DFT results

At the r²SCAN level, YTh$_2$ [P6/mmm] shows a net magnetization of 0.00 μ_B/atom.
At the r2SCAN+rVV10 level, KBaInP2 [Pbcm] shows a net magnetization of 0.00 μ_B/atom.